DFT results

formula & space group & case & functional & remark & result \\
\hline
zinc-blende BP & F-43m & Si on B's site, charge +1, no free-carrier scattering, 1e20 defects/cm³ & r²SCAN + T-matrix and Boltzmann transport & this method missed its lab check on dopants that give free carriers & lattice thermal conductivity at 300 K (with only the defect's mass change) 357 W/(m K); lattice thermal conductivity at 300 K (with only the defect's force-constant change) 360 W/(m K) \\
GaN & - & Li-for-Ga substitution, q = -2, w/o free-carrier scattering, directional avg. & HSE06 (partly with r²SCAN force constants) + T-matrix and Boltzmann transport & the same calculation in r2SCAN missed its lab check on dopants that give free carriers; the defect's scattering is probably a little low & lattice thermal conductivity at 300 K (1e17 defects/cm³) 238 W/(m K); lattice thermal conductivity at 300 K (1e18 defects/cm³) 236 W/(m K); lattice thermal conductivity at 300 K (1e19 defects/cm³) 214 W/(m K); lattice thermal conductivity at 300 K (1e20 defects/cm³) 135 W/(m K); lattice thermal conductivity at 300 K (1e21 defects/cm³) 51.2 W/(m K) \\
3C-SiC & - & Ni-for-C substitution, with 1 × 10²⁰ cm⁻³ of charge-neutral defects & r²SCAN + T-matrix and Boltzmann transport & this method missed its lab check; may not be converged in the phonon mesh & lattice thermal conductivity at 300 K (free paths limited by boundaries to 20 nm) 26.0 W/(m K); lattice thermal conductivity at 300 K (free paths limited by boundaries to 100 nm) 49.0 W/(m K); lattice thermal conductivity at 300 K (free paths limited by boundaries to 1000 nm) 69.1 W/(m K) \\
cubic BAs & - & interstitial Ni, with 1 × 10²⁰ cm⁻³ of charge-neutral defects & r²SCAN + T-matrix and Boltzmann transport & this method missed its lab check; rough, as an atom is too loosely held to be harmonic & lattice thermal conductivity at 300 K (free paths limited by boundaries to 20 nm) 21.5 W/(m K); lattice thermal conductivity at 300 K (free paths limited by boundaries to 100 nm) 69.0 W/(m K); lattice thermal conductivity at 300 K (free paths limited by boundaries to 1000 nm) 156 W/(m K) \\
α-Al2O3 & - & Ce-for-Al substitution, q = +1, defect density 1×10²⁰ cm⁻³, without phonon-carrier scattering, orientational average & PBEsol (partly with r²SCAN force constants) + T-matrix and Boltzmann transport & the same calculation in r2SCAN missed its lab check on dopants that give free carriers; may not be converged in the phonon mesh & lattice thermal conductivity at 300 K (with only the defect's mass change) 27.2 W/(m K) \\
BN & F-43m & interstitial Li, charge +1, no free-carrier scattering, 1e20 defects/cm³ & HSE06 (partly with r²SCAN force constants) + T-matrix and Boltzmann transport & the same calculation in r2SCAN missed its lab check on dopants that give free carriers; the defect's scattering is probably a little low & lattice thermal conductivity at 300 K (with only the defect's force-constant change, as if it had no mass) 722 W/(m K) \\
GaAs & - & Pd-for-Ga substitution, charge state -1, free-carrier scattering neglected & r²SCAN + T-matrix and Boltzmann transport & this method missed its lab check on dopants that give free carriers; the defect's scattering is probably a little low; rough, as its electronic state depends on the k-points; rough, as an atom is too loosely held to be harmonic; sensitive to a small gap between the defect's levels & lattice thermal conductivity at 300 K (1e17 defects/cm³) 42.4 W/(m K); lattice thermal conductivity at 300 K (1e18 defects/cm³) 41.3 W/(m K); lattice thermal conductivity at 300 K (1e19 defects/cm³) 34.8 W/(m K); lattice thermal conductivity at 300 K (1e20 defects/cm³) 19.0 W/(m K); lattice thermal conductivity at 300 K (1e21 defects/cm³) 6.93 W/(m K) \\
InP & - & Sb-for-P substitution, neutral charge state & r²SCAN + T-matrix and Boltzmann transport & this method missed its lab check & lattice thermal conductivity at 300 K (1e17 defects/cm³) 63.8 W/(m K); lattice thermal conductivity at 300 K (1e18 defects/cm³) 60.8 W/(m K); lattice thermal conductivity at 300 K (1e19 defects/cm³) 47.5 W/(m K); lattice thermal conductivity at 300 K (1e20 defects/cm³) 28.0 W/(m K); lattice thermal conductivity at 300 K (1e21 defects/cm³) 13.6 W/(m K) \\
β-Ga2O3 & - & As-for-Ga substitution, octahedral Ga site, neutral charge state, defect concentration 1 × 10²⁰ cm⁻³, directionally averaged & HSE06 (partly with r²SCAN force constants) + T-matrix and Boltzmann transport & the same calculation in r2SCAN missed its lab check & lattice thermal conductivity at 300 K (free paths limited by boundaries to 20 nm) 5.12 W/(m K); lattice thermal conductivity at 300 K (free paths limited by boundaries to 100 nm) 8.00 W/(m K); lattice thermal conductivity at 300 K (free paths limited by boundaries to 1000 nm) 12.0 W/(m K) \\
alpha-BeO & - & F-for-O substitution, q = +1, defect density 1×10²⁰ cm⁻³, without phonon-carrier scattering, orientational average & HSE06 (partly with r²SCAN force constants) + T-matrix and Boltzmann transport & the same calculation in r2SCAN missed its lab check on dopants that give free carriers & lattice thermal conductivity at 300 K (with only the defect's mass change) 371 W/(m K) \\
AlAs & - & B-for-As substitution, charge -2, defect conc. 1E20 cm-3, w/o free-carrier scattering & r²SCAN + T-matrix and Boltzmann transport & this method missed its lab check on dopants that give free carriers; the defect's scattering is probably a little low & lattice thermal conductivity at 300 K (with only the defect's force-constant change) 68.1 W/(m K) \\
rhombohedral ZnInGaO4 & R3m, #160 & Sc-for-Zn substitution, ordered structure, charge state +1, phonon-carrier scattering neglected, directionally averaged & PBEsol (partly with r²SCAN force constants) + T-matrix and Boltzmann transport & the same calculation in r2SCAN missed its lab check on dopants that give free carriers; the defect's scattering is probably a little low; the real, disordered material conducts heat much less well & lattice thermal conductivity at 300 K (1e17 defects/cm³) 23.2 W/(m K); lattice thermal conductivity at 300 K (1e18 defects/cm³) 23.2 W/(m K); lattice thermal conductivity at 300 K (1e19 defects/cm³) 23.1 W/(m K); lattice thermal conductivity at 300 K (1e20 defects/cm³) 22.2 W/(m K); lattice thermal conductivity at 300 K (1e21 defects/cm³) 17.8 W/(m K) \\
Ge & - & interstitial Cu, charge +1, defect conc. 1E20 cm-3, w/o free-carrier scattering & r²SCAN + T-matrix and Boltzmann transport & this method missed its lab check on dopants that give free carriers; rough, as an atom is too loosely held to be harmonic & lattice thermal conductivity at 300 K (with only the defect's force-constant change, as if it had no mass) 47.1 W/(m K) \\
AlN & - & C-for-Al substitution, 1×10²⁰ cm⁻³ neutral defects, each with 1 unpaired electron and carbon relaxed off-center, averaged over crystal directions & PBEsol (partly with r²SCAN force constants) + T-matrix and Boltzmann transport & the same calculation in r2SCAN missed its lab check; leaves out scattering by the defect's spin or reorientation & lattice thermal conductivity at 300 K (free paths limited by boundaries to 20 nm) 27.5 W/(m K); lattice thermal conductivity at 300 K (free paths limited by boundaries to 100 nm) 58.4 W/(m K); lattice thermal conductivity at 300 K (free paths limited by boundaries to 1000 nm) 109 W/(m K) \\
InN & - & Ge-for-In substitution, q = +1, defect density 1×10²⁰ cm⁻³, without phonon-carrier scattering, orientational average & PBEsol (partly with r²SCAN force constants) + T-matrix and Boltzmann transport & the same calculation in r2SCAN missed its lab check on dopants that give free carriers; the host's gap nearly or wholly closes in this functional & lattice thermal conductivity at 300 K (with only the defect's mass change) 86.3 W/(m K) \\
C & Fd-3m & Mo on C's site, charge +1, 1 unpaired electron, no free-carrier scattering & r²SCAN + T-matrix and Boltzmann transport & this method missed its lab check on dopants that give free carriers; leaves out scattering by the defect's spin or reorientation; rough, as its electronic state depends on the k-points & lattice thermal conductivity at 300 K (1e17 defects/cm³) 2300 W/(m K); lattice thermal conductivity at 300 K (1e18 defects/cm³) 2080 W/(m K); lattice thermal conductivity at 300 K (1e19 defects/cm³) 1240 W/(m K); lattice thermal conductivity at 300 K (1e20 defects/cm³) 352 W/(m K) \\
zinc-blende AlP & F-43m & Cl on P's site, charge +2, no free-carrier scattering & r²SCAN + T-matrix and Boltzmann transport & this method missed its lab check on dopants that give free carriers; the defect's scattering is probably a little low & lattice thermal conductivity at 300 K (1e17 defects/cm³) 105 W/(m K); lattice thermal conductivity at 300 K (1e18 defects/cm³) 102 W/(m K); lattice thermal conductivity at 300 K (1e19 defects/cm³) 87.9 W/(m K); lattice thermal conductivity at 300 K (1e20 defects/cm³) 51.4 W/(m K); lattice thermal conductivity at 300 K (1e21 defects/cm³) 17.6 W/(m K) \\
beta-Si3N4 & - & O-for-N substitution, N 2c site on the threefold axis, -1 charge state, free-carrier scattering neglected, directionally averaged & r²SCAN + T-matrix and Boltzmann transport & this method missed its lab check on dopants that give free carriers; the defect's scattering is probably a little low; this method makes the pure crystal's conductivity far too high & lattice thermal conductivity at 300 K (1e17 defects/cm³) 205 W/(m K); lattice thermal conductivity at 300 K (1e18 defects/cm³) 202 W/(m K); lattice thermal conductivity at 300 K (1e19 defects/cm³) 182 W/(m K); lattice thermal conductivity at 300 K (1e20 defects/cm³) 113 W/(m K); lattice thermal conductivity at 300 K (1e21 defects/cm³) 48.3 W/(m K) \\
zinc-blende GeSi & - & Pb-for-Si substitution, ordered structure, neutral charge state, defect concentration 1×10²⁰ cm⁻³ & HSE06 (partly with r²SCAN force constants) + T-matrix and Boltzmann transport & the same calculation in r2SCAN missed its lab check; the real, disordered material conducts heat much less well & lattice thermal conductivity at 300 K (with only the defect's mass change) 42.2 W/(m K); lattice thermal conductivity at 300 K (with only the defect's force-constant change) 91.5 W/(m K) \\
InAs & - & Ta-for-In substitution, charge +2, defect conc. 1E20 cm-3, w/o free-carrier scattering & r²SCAN + T-matrix and Boltzmann transport & this method missed its lab check on dopants that give free carriers; the change in the bonds probably reaches beyond the atoms calculated; the host's gap nearly or wholly closes in this functional & lattice thermal conductivity at 300 K (with only the defect's mass change) 19.1 W/(m K) \\
argutite (GeO2) & - & In-for-Ge substitution, q = -1, w/o free-carrier scattering, directional avg. & PBEsol (partly with r²SCAN force constants) + T-matrix and Boltzmann transport & the same calculation in r2SCAN missed its lab check on dopants that give free carriers; the defect's scattering is probably a little low & lattice thermal conductivity at 300 K (1e17 defects/cm³) 44.9 W/(m K); lattice thermal conductivity at 300 K (1e18 defects/cm³) 44.8 W/(m K); lattice thermal conductivity at 300 K (1e19 defects/cm³) 43.3 W/(m K); lattice thermal conductivity at 300 K (1e20 defects/cm³) 35.4 W/(m K); lattice thermal conductivity at 300 K (1e21 defects/cm³) 18.9 W/(m K) \\
Si & - & interstitial Au, charge state +1, free-carrier scattering neglected & HSE06 (partly with r²SCAN force constants) + T-matrix and Boltzmann transport & the same calculation in r2SCAN missed its lab check on dopants that give free carriers; rough, as it's largely extrapolated to long waves; from a small supercell, whose images affect the defect strongly; rough, as an atom is too loosely held to be harmonic & lattice thermal conductivity at 300 K (1e21 defects/cm³) 11.7 W/(m K) \\
monoclinic HfO2 & - & Mo-for-Hf substitution, q = +2, w/o free-carrier scattering, directional avg. & HSE06 (partly with r²SCAN force constants) + T-matrix and Boltzmann transport & the same calculation in r2SCAN missed its lab check on dopants that give free carriers; the defect's scattering is probably a little low; the host's anharmonic force constants fit less well than usual & lattice thermal conductivity at 300 K (1e17 defects/cm³) 13.1 W/(m K); lattice thermal conductivity at 300 K (1e18 defects/cm³) 13.0 W/(m K); lattice thermal conductivity at 300 K (1e19 defects/cm³) 12.9 W/(m K); lattice thermal conductivity at 300 K (1e20 defects/cm³) 11.5 W/(m K); lattice thermal conductivity at 300 K (1e21 defects/cm³) 7.12 W/(m K) \\
MgO & - & Sn-for-Mg substitution, with 1 × 10²⁰ cm⁻³ of charge-neutral defects & PBEsol (partly with r²SCAN force constants) + T-matrix and Boltzmann transport & the same calculation in r2SCAN missed its lab check & lattice thermal conductivity at 300 K (free paths limited by boundaries to 20 nm) 15.7 W/(m K); lattice thermal conductivity at 300 K (free paths limited by boundaries to 100 nm) 23.1 W/(m K); lattice thermal conductivity at 300 K (free paths limited by boundaries to 1000 nm) 29.5 W/(m K) \\
ZnO & - & Ni-for-Zn substitution, 1 × 10^20 defects per cm^3, each with charge +1 and 3 unpaired electrons, no scattering by free carriers, mean over crystal directions & PBEsol (partly with r²SCAN force constants) + T-matrix and Boltzmann transport & the same calculation in r2SCAN missed its lab check on dopants that give free carriers; leaves out scattering by the defect's spin or reorientation & lattice thermal conductivity at 300 K (with only the defect's mass change) 46.2 W/(m K) \\